{"compound": "RbKZnO2", "space_group": "I4mm", "method": "PBEsol", "θD^el [K]": 233.9}
{"compound": "In5GaAs2Sb4", "space_group": "C2", "method": "PBEsol", "θD^el [K]": 212.4}
{"compound": "WP4", "space_group": "C2/c", "method": "PBEsol", "θD^el [K]": 520.6}
{"compound": "W2IrRh", "space_group": "P4/mmm", "method": "PBEsol", "θD^el [K]": 428.4}
{"compound": "GaAl4PAs4", "space_group": "Imm2", "method": "PET-MAD-S 1.6 (machine-learned potential)", "θD^el [K]": 388.6}
{"compound": "V3CrRu4", "space_group": "Im-3m", "method": "r2SCAN", "remark": "doubtful", "θD^el [K]": 484.8}
{"compound": "Ti2Pt", "space_group": "I4/mmm", "method": "PBEsol", "θD^el [K]": 370.1}
{"compound": "CuCNSe", "space_group": "R3m", "method": "PBEsol", "θD^el [K]": 253.3}
{"compound": "Ta2PdSi2", "space_group": "Immm", "method": "PBEsol", "θD^el [K]": 422.7}
{"compound": "BaB2PbO6", "space_group": "R-3", "method": "PBEsol", "θD^el [K]": 340.8}
{"compound": "BaMgZn2", "space_group": "Fm-3m", "method": "PBEsol", "θD^el [K]": 173.6}
{"compound": "IrRu3", "space_group": "P63/mmc", "method": "PET-OMAD-S (machine-learned potential)", "θD^el [K]": 498.4}
{"compound": "Mo4SiCN2", "space_group": "Pmm2", "method": "PBEsol", "θD^el [K]": 664.4}
{"compound": "MgScZn4", "space_group": "Pmmm", "method": "PBEsol", "θD^el [K]": 362.6}
{"compound": "Mg2PdO4", "space_group": "Cmmm", "method": "WC", "θD^el [K]": 574.3}
{"compound": "Ti6MoWGe4", "space_group": "C2/m", "method": "PBEsol", "θD^el [K]": 408.3}
{"compound": "SrBeSbH", "space_group": "P3m1", "method": "PBEsol", "θD^el [K]": 365.8}
{"compound": "BaLaTe2", "space_group": "P4/mmm", "method": "PBEsol", "θD^el [K]": 195.4}
{"compound": "NbPdSi", "space_group": "Pnma", "method": "PBEsol", "θD^el [K]": 445.5}
{"compound": "La2Cl3I3", "space_group": "P-6", "method": "r2SCAN", "θD^el [K]": 184.6}
{"compound": "In2Ga2AlSb5", "space_group": "Imm2", "method": "PET-OMAD-S (machine-learned potential)", "θD^el [K]": 216.9}
{"compound": "Li4CuNI2", "space_group": "Immm", "method": "LDA", "θD^el [K]": 259.0}
{"compound": "WIr5", "space_group": "Cmmm", "method": "PBEsol", "θD^el [K]": 438.9}
{"compound": "CrAu3", "space_group": "Pm-3m", "method": "PET-OMat-S (machine-learned potential)", "remark": "not the ground state", "θD^el [K]": 157.0}